Computed values

Crystal; Symmetry; Theory; Mean distance from Ga to its 4 nearest neighbours [Å]; Mean distance from Al to its 4 nearest neighbours [Å]
In4Al3GaN8; Pm, No. 6; DFT (PBE); 2.030; 1.952